Computed values

Q: What does PW6B95-D3(BJ)//ωB97X-D3(BJ) give for the gas-phase reaction Ru(cyclo[CHCHCHCHN])(EtCp) + Si(NH2)4 → Ru(cyclo[CHCHCHCHN])(NH2) + Si(NH2)3(cyclo[C(CH2CH3)CHCHCHCH]) (second reactant: a molecular model of an amino group; surface modeled: silicon nitride) (remark: not checked against measurements)?
A: The 298 K enthalpy of the transition structure for elementary step 1 of 2 on the singlet PES relative to infinitely separated reactants is 270.4 kJ/mol.

Task: estimate the DFT (r2SCAN) result for S diffusing interstitially in tetragonal TiAlN<sub>2</sub> (space group I4<sub>1</sub>/amd, tetragonal) (at rest S takes a site of N and pushes that atom out) (remark: not checked against measurements; the small cell strains the interstitial, raising its energy; the small cell strains the saddle, raising its energy; a lower path may have been missed).
Answer: migration barrier for 3D diffusion without ZPE correction 3.82 eV and zero-point-corrected energy barrier to three-dimensional migration 3.81 eV

Q: What does HSE06 on r2SCAN geometries give for a Zn atom (bonded to 5 O; 2.69 Å from the defect) at interstitial H (charge -1; as H on metal; nearest metals In at 1.8 Å, In at 2.0 Å, Zn at 2.5 Å, Zn at 2.7 Å and In at 2.9 Å) in a-In–Ga–Zn–O with cation ratio In:Ga:Zn = 5:1:3 (remark: such values missed their lab check; a learned potential made the glass; usually not the lowest form at this charge)?
A: The ⁶⁷Zn C_Q is -14.5 MHz.

Q: What does DFT (r2SCAN) give for an O atom (bonded to 2 In and 1 Ga; 3.52 Å from the defect) at interstitial H (charge -1; as a hydroxyl; nearest metals Ga at 2.5 Å, Ga at 2.6 Å, In at 2.8 Å, Ga at 2.8 Å and Ga at 3.6 Å) in a-In–Ga–Zn–O with cation ratio In:Ga:Zn = 1:4:1 (remark: such values missed their lab check; a learned potential made the glass; metals trap two of the electrons, and in HSE06 such forms are almost never as stable as charge +1)?
A: The ¹⁷O quadrupolar coupling constant C_Q is 4.86 MHz and the quadrupolar asymmetry parameter η<sub>Q</sub> is 0.63.

Task: estimate the r2SCAN on r2SCAN+rVV10 geometries result for intact adsorbed HfCl4 on adsorbate-free Pt(111) (coverage 0.94 per nm²).
Answer: adsorbate-modified work function 5.86 eV

Q: What does r2SCAN ΔSCF on r2SCAN+rVV10 geometries give for a C atom (bonded to O and Co, and to N of the surface; one of 2 alike) of intact adsorbed CoCp(CO)2 on beta-Si<sub>3</sub>N<sub>4</sub> (0001) (clean surface) (coverage 0.67 per nm²) (remark: not checked against measurements; the surface is metastable, as it has a lower form; less sure, as electrons probably drifted into a level that the hole pulls down)?
A: The core-level C 1s binding-energy shift (relative to C bonded to O and Co in gaseous CoCp(CO)2) is -0.10 eV and the final-state (screening) part of the C 1s shift (relative to C bonded to O and Co in gaseous CoCp(CO)2) is -1.77 eV.

Q: What does DFT (r2SCAN) give for interstitial Ar in Ni2Al3 (space group P-3m1) (most stable site, Ar next to 4 Al and 1 Ni, host Al/Ni displaced off the lattice sites)?
A: The shortest argon-aluminum distance is 2.23 Å, the shortest argon-nickel distance is 2.87 Å, the distance from Ar to the nearest ideal Ni lattice site (vacant) is 0.91 Å and the Ar displacement from the center of the nearest Al vacancy is 1.7 Å.

Q: What does LAK on r2SCAN geometries give for an O atom (bonded to 1 In, 1 Ga and 2 Zn; 2.85 Å from the defect) at an O vacancy holding two H (charge 0; as two H on metals; the missing O was bonded to 2 In and 2 Zn; nearest metals In at 2.2 Å, In at 2.2 Å, Zn at 2.4 Å, Zn at 3.1 Å and Zn at 3.1 Å) in a-In–Ga–Zn–O with cation ratio In:Ga:Zn = 2:1:3 (remark: such values missed their lab check; a learned potential made the glass)?
A: The ¹⁷O quadrupolar coupling constant C_Q is -2.32 MHz.

Task: estimate the HSE06 ΔSCF result for an O atom (bonded to 3 Si at 1.72 to 1.84 Å; 4.8 Å from the defect's centre; 5.9 Å into the amorphous SiO2 from the other interface) at an O vacancy (charge +2; 4.6 Å into the amorphous SiO2 from the interface) in a stack of SiO2 on 4H-SiC(1-100) (remark: atoms' shifts narrowly missed their lab check; one small model of the interface; atoms move off their sites; not converged with the cell's size).
Answer: change in the same atom's O 1s binding energy on introducing the defect 2.98 eV

Task: estimate the DD-PBE0 on HSE06 geometries result for a pair made of Si substituting for Al and Hf substituting for Al in θ-Al<sub>2</sub>O<sub>3</sub> (charge +1, spin 1/2, on the Al site with 4 O at a mean 1.77 Å and the Al site with 6 O at a mean 1.93 Å, about Cs symmetry, nucleus: O with 3 Al at 1.78 to 1.84 Å, 3.14 Å from the atom with the most spin) (remark: this charge is never the stable one).
Answer: isotropic part of the ¹⁷O hyperfine tensor -98.9 MHz, axial component of the ¹⁷O hyperfine tensor, (A∥ − A<sub>iso</sub>)/2 -9.83 MHz, e²qQ/h for ¹⁷O 3.52 MHz and atomic spin population (Voronoi partitioning) 0.083 electrons

Task: estimate the DFT (r2SCAN) result for an O atom (bonded to 1 Ga and 2 Zn; 2.17 Å from the defect) at an O vacancy holding one H (charge +1; as H on metal; the missing O was bonded to 2 Ga and 1 Zn; nearest metals Ga at 2.1 Å, Zn at 2.4 Å, Ga at 2.5 Å, Ga at 2.6 Å and Zn at 3.2 Å) in a-Ga-Zn-O (cation ratio Ga:Zn = 2:1) (remark: not checked against measurements; a learned potential made the glass; without the cell's charged background, about 0.2 eV higher per unit of positive charge; with the core hole its sign may differ).
Answer: initial-state O 1s core-level binding energy shift relative to the O average in the defect-free film -0.17 eV and ΔE<sub>B</sub>(O 1s, initial state) with respect to the same site in the defect-free cell 0.22 eV

Q: What does B2GP-PLYP-D3(BJ)//ωB97X-D3(BJ) give for the gas-phase dissociative electron attachment e⁻ + YCp2(SH) → YCp(SH) + Cp⁻ (remark: not checked against measurements)?
A: The thermochemical threshold at 0 K is 2.97 eV.

Task: estimate the DFT (r2SCAN) result for a pair made of the H interstitial and the H interstitial in 3C-SiC (3C polytype, charge 0, Cs symmetry, atom: the defect's H nearest to C, with 1 C and 1 Si as neighbours).
Answer: ∠C–H–Si 167 °

Q: What does DD-PBE0 on HSE06 geometries give for Ga on Mg's site next to Ga on Mg's site in MgO (space group Fm-3m) (charge -1, spin 1/2, about C2h symmetry, nucleus: O with 5 Mg at 2.01 to 2.15 Å and 1 Ga at 2.23 Å, 2.23 Å from the atom with the most spin, mean of 4 alike) (remark: this charge is never the stable one)?
A: The isotropic part of the ¹⁷O hyperfine tensor is -55.7 MHz, the axial component of the ¹⁷O hyperfine tensor, (A∥ − A<sub>iso</sub>)/2 is -7.68 MHz, the e²qQ/h for ¹⁷O is -0.45 MHz and the atomic spin population (Voronoi partitioning) is 0.047 electrons.

Task: estimate the HSE06 on r2SCAN geometries result for a Ga atom (bonded to 4 O; 3.69 Å from the defect) at an O vacancy (charge 0; the missing O was bonded to 3 Ga; nearest metals Ga at 1.4 Å, Ga at 1.6 Å, Ga at 2.6 Å, Ga at 3.3 Å and Ga at 3.3 Å) in a-Ga-Zn-O (cation ratio Ga:Zn = 5:1) (remark: such values missed their lab check; a learned potential made the glass; includes a lasting rearrangement of the glass).
Answer: ⁷¹Ga quadrupole coupling constant (C_Q) -18.1 MHz

Q: What does ωB97X-D3(BJ) give for gaseous RhH(SiCl3)(MeCp)?
A: The dipole moment μ is 3.61 D.

Q: What does r2SCAN+rVV10 on rev-vdW-DF2 geometries give for an ordered monolayer of the phosphonic acid C12H27O3P (R-PO(OH)2 → RPO3H* + ½ H2, R = dodecyl) on bare Ti(0001) substrate (3.37 molecules per nm², 1 per cell) (remark: not checked against measurements; r2SCAN+rVV10's magnetism here may be an artefact)?
A: The bare-surface work function Φ<sub>0</sub> is 4.63 eV.

Task: estimate the optB86b-vdW on r2SCAN geometries result for Sb diffusing by the vacancy mechanism in cubic HfC (space group Fm-3m, cubic) (on C's site, paired with a vacancy of C) (remark: not checked against measurements).
Answer: solute–vacancy binding energy (positive = attractive) 0.19 eV

Task: estimate the RPBE on r2SCAN geometries result for Zn substituting for N in tetragonal Nb<sub>4</sub>N<sub>3</sub> (space group I4/mmm, tetragonal) (the lowest of the inequivalent sites) (remark: not checked against measurements).
Answer: Zn impurity formation energy, referenced to bulk Zn and N<sub>2</sub> 5.74 eV

Q: What does transition-state theory on RPBE//r2SCAN+rVV10 give for the etch step NF3(g) → F (on 1 Si) + NF2 (on 1 Si) (NF3 breaking its N-F bond) on Si(111)(2×2) surface reconstructed with adatoms and rest atoms, no adsorbates (1.54 nm² cell) (remark: not checked against measurements)?
A: The log10 of the reaction rate per free site (s⁻¹) from the gas at 1 Torr and 25 °C is -4.6, the log10 of the reaction rate per free site (s⁻¹) from the gas at 1 Torr and 250 °C is -1.5 and the log10 of the reaction rate per free site (s⁻¹) from the gas at 1 Torr and 600 °C is 0.4.

Q: What does PBEsol ΔSCF on r2SCAN+rVV10 geometries give for an F atom (bonded to Si) of intact adsorbed SiF4 on distorted cubic TaN(100) without adsorbates (coverage 0.65 per nm²) (remark: not checked against measurements; the thin slab distorts; the surface is metastable, as it has a lower form; partly dissociated, with a bond stretched by over 18%; the slab is probably too thin, so it may be 0.4 eV off)?
A: The F 1s binding energy shift relative to F bonded to Si in gas-phase SiF<sub>4</sub> (work function of the adsorbate-free surface added) is -5.05 eV.

Q: What does DD-PBE0 on HSE06 geometries give for a pair made of the Li interstitial and Al substituting for Si in quartz (SiO<sub>2</sub>) (space group P3<sub>2</sub>21, trigonal) (charge -1, spin 1/2, about C1 symmetry, nucleus: Si with 4 O at 1.65 to 1.73 Å, with the most spin) (remark: this charge is never the stable one)?
A: The atomic spin population (Voronoi partitioning) is 0.324 electrons.

Task: estimate the r2SCAN molecular dynamics result for the recoil ejection of HfF5 from the surface of F-modified a-HfO<sub>2</sub> (O → 2 F, 5.0 per nm²), initially bare (kick along the outward normal to the group HfF5 as a whole with ligands that it shared with its neighbours, which has 1 Hf-F and 4 F-Hf bonds to the surface and whose Hf lies 1.87 Å below the highest atom, 1.19 nm² cell at 0 K, one trajectory after a recoil of 13.05 eV) (remark: a learned potential made the glass).
Answer: upward displacement of the HfF<sub>5</sub> after 158.9 fs 3.53 Å, upward displacement of the HfF<sub>5</sub> after 187.05 fs 4.05 Å and upward displacement of the HfF<sub>5</sub> after 214.05 fs 4.53 Å

Q: What does DFT (r2SCAN) give for (111) cleavage through a layer of substitutional S on Ir sites in cubic Ir (space group Fm-3m, cubic) (3.91 S per nm² or 1 per 4 primitive cells of the plane, neutral cell, cut between atomic planes 2.22 Å apart) (remark: this method missed its lab check)?
A: The change in relaxed ideal work of fracture per S atom (energy at the new surface minus that in the bulk, negative if embrittling) is -2.57 eV and the relative change in relaxed cleavage energy compared with the pristine crystal is -32.0 %.